Computed values

Calculations on polar Pca2₁ ZrO₂ with cation-site V and anion-site N fractions of 6.25% and 3.12% respectively (zero stress, single Zr₃₀V₂O₆₂N₂ SQS, single domain, axis 1 ∥ long axis, axis 3 ∥ P (fluorite reference)) with r2SCAN+rVV10 (remark: not checked against measurements) yield a piezoelectric coefficient d31 of -5.9 pm/V, a piezoelectric coefficient d32 of -3.4 pm/V, a piezoelectric coefficient d15 of -5.7 pm/V and a piezoelectric coefficient d24 of 9.2 pm/V.
Calculations on Ca/Ti co-substituted wurtzite Al₀.₆₇Sc₀.₃₃N with cation-site fractions of 8.33% Ca and 8.33% Ti (cell and ions relaxed to zero stress, one Al₂₄Sc₁₆Ti₄Ca₄N₄₈ SQS cell, single ferroelectric domain) with r2SCAN+rVV10 (remark: this method missed its lab check; uncertain, as one strain is very soft) yield a piezoelectric coefficient d31 of -14.5 pm/V and a piezoelectric coefficient d15 of -2.1 pm/V.